First-principles data

| compound | space group | case | method | remark | result |
|---|---|---|---|---|---|
| In at the coincidence interface of Cu(111) with N-terminated TiN(111) | - | one solute atom per 0.66 nm², matched at 4:3 surface cells, rotated by 30°, TiN strained by -2.4% and -2.4% | r²SCAN | not checked against measurements; an idealized interface, with no sites tried inside the TiN | minimum segregation energy over all sites, relative to a substitutional site in bulk Cu (negative if bound) 0.01 eV |
| a-InGaZnO4 | - | In atom (neighbours O at 2.03, 2.08, 2.11 and 2.21 Å; nearest metal Ga at 2.95 Å; 2.33 Å from the defect) at an O vacancy (charge +1; the missing O was bonded to 1 In and 2 Ga; nearest metals Ga at 2.2 Å, In at 2.3 Å, Ga at 2.9 Å, In at 2.9 Å and Zn at 3.6 Å) | r²SCAN | not checked against measurements; a learned potential made the glass; this method's Ga and In couplings were 30 to 70% too small in two measured radicals; the isotropic part lacks core polarization; this form is never the stable one in HSE06 | isotropic hyperfine constant A_iso of ¹¹⁵In 1739 MHz; ¹¹⁵In hyperfine coupling tensor principal component (smallest in magnitude) 1671 MHz; second-strongest principal hyperfine coupling to the indium-115 nucleus 1684 MHz; ¹¹⁵In HFCC (largest-magnitude principal component) 1861 MHz |
| Al-doped (10-13)[1-210] symmetric tilt GB in hcp Ru | - | 0.67 nm² per solute atom | PBEsol | the same calculation in r2SCAN missed its lab check | minimum segregation energy over all sites, relative to a substitutional site in bulk Ru (negative if bound) -0.55 eV |
| Mo | Im-3m, No. 229 | [111] tensile test at a constant confining pressure of 8 GPa, other stresses relaxed, stress and strain measured from the hydrostatically compressed state | r²SCAN | - | volumetric strain at a tensile strain of 15% 5.2 %; volumetric strain at a tensile strain of 17.5% 6.2 %; volumetric strain at a tensile strain of 20% 7.1 %; volumetric strain at a tensile strain of 22.5% 8.0 %; volumetric strain at a tensile strain of 25% 8.7 %; volumetric strain at a tensile strain of 27.5% 9.1 % |
| a free-standing (100) film of 6 cation layers cut from polar orthorhombic (Pca21) HfO2 | - | polar axis c, with 1 NH3 taken up on each face per 25 Å² cell | r2SCAN+rVV10 | not checked against measurements; sensitive to the arrangement of H | average bond length d of OH with 2 cation neighbors on the higher-vacuum-level side 2.14 angstrom; mean Bader charge on OH coordinated to 2 cations on the higher-vacuum-level side -0.70 e |
| one added water molecule (whole or as two hydroxyls) in amorphous In-Zn oxide (In:Zn = 1:3) | - | at a site beside a void where it rests at charge 0 as two hydroxyls, with O bonded to Zn at 1.95 Å, In at 2.12 Å, and O bonded to Zn at 1.94 Å, Zn at 2.03 Å, In at 2.24 Å, Fermi level at the conduction band minimum, against water vapour | r²SCAN | a learned potential made the glass; not checked against measurements, and a related check on crystals missed; without dispersion; one site in one model | formation energy of the defect in the 0 charge state -0.79 eV |
| bare (010) surface of NiSi (space group Pnma, b < a and b < c) | - | F atom (bonded to Si of the surface) of reacted hexafluorobutadiene (split into C4F5 (on Ni and Si) and F (on Si)), adsorbate coverage of 0.89 per nm² | RPBE ΔSCF on r2SCAN+rVV10 geometries | its lab check passed, but had no case like this; the thin slab distorts; the surface is metastable, as it has a lower form; other products may be lower | Fermi-referenced F 1s XPS binding energy calibrated to a single measured peak 684.91 eV |
| breakdown of CH3NH already adsorbed on rhodium (111) into CH3* and NH* | - | - | RPBE//rev-vdW-DF2 | - | Ea from the adsorbed reactant 1.55 eV |
| H-adatom-decorated vanadium-on-W defect in unsupported monolayer WS2 (2H phase) | - | - | rev-vdW-DF2 | - | stable charge state at midgap Fermi level 0.00 e |
| surface reaction H2O_ads + Cl_ads → HCl_ads + OH_ads on Si-terminated Mo3Si(110) | - | - | RPBE//rev-vdW-DF2 | not checked against measurements | surface reaction energy ΔE, each adsorbate in its own cell 0.47 eV |
| Nd-substituted anatase TiO2 with 2 Nd on the Ti sublattice and 1 vacancy on the O sublattice per 8 f.u. | - | most stable configuration found, cell and ions fully relaxed, P1 symmetry, ideal anatase axes (a ≤ b), single-domain response at fixed strain, T = 0 K | PBEsol | the same calculation in r2SCAN+rVV10 missed its lab check; the anatase cell is probably only metastable; the anatase cell is partly reconstructed | orientationally averaged static dielectric constant 18.8; static dielectric tensor component εaa 25.1; static κ along the b axis 15.7; c-axis static κ 15.5 |
| clean Si0.5Ge0.5(001)-2×1 | - | band of the antisymmetric deformation of SiH3 bonded to Si (2 modes per cell) at the reacting site after the step SiH4(g) → SiH3* + H* (at the two atoms of one dimer (bare Si and bare Si)), slab model with a cell area of 2.5 nm² | rev-vdW-DF2 | not checked against measurements; the product may have lower forms | IR band intensity per simulation cell (electric field along the surface normal) 3.3 km/mol |
| Al(C2H5)2* on Al/Ir-terminated IrAl(110) | - | - | rev-vdW-DF2 | - | Bader charge on the adsorbate (net) 0.94 e; work-function difference between the surface with and without the adsorbate, one adsorbate per 1.02 nm² -0.73 eV; highest unscaled harmonic adsorbate frequency ω_max 2998 cm⁻¹ |
| Si3N4 | - | PKA on the N sublattice, β-Si3N4 structure, PKA off the threefold axes with 3 Si neighbors, 182-atom supercell, 0 K, recoil toward one neighbor at ~3° to that bond axis, 3° from the direction to a bonded neighbor, 90° from the c axis, impact parameter 0.1 Å with the Si atom 1.7 Å ahead, single trajectory, PKA energy 46.9 eV | r2SCAN molecular dynamics | - | number of surviving N vacancies 1; number of surviving Si vacancies 0.00; number of surviving interstitials, off-site atoms and antisites 2; like-atom replacement count 0.00; final distance of the primary recoil atom from its original lattice site 0.0 angstrom |
| H-terminated Ge(001)-(2×1) under −3.0% in-plane strain | - | reaction H* + H* → H2(g) (recombinative desorption; both atoms leave one Ge atom) with both atoms from the first of two neighbouring top atoms that aren't dimerised (GeH-H and GeH-H), 2.41 nm² simulation cell | r2SCAN+rVV10 | not checked against measurements | reaction energy with products at infinite separation 0.85 eV; reaction energy to the adsorbed products, before desorption 1.05 eV |
| bulk HfO2 | P21/c | etch reaction HfO2(s) + 4 Htfac(g) → Hf(tfac)4(g) + 2 H2O(g) (tfac = trifluoroacetylacetonate) | rev-vdW-DF2//r2SCAN+rVV10 | only r2SCAN+rVV10 has a lab check's verdict | overall reaction energy per removed atom -0.19 eV |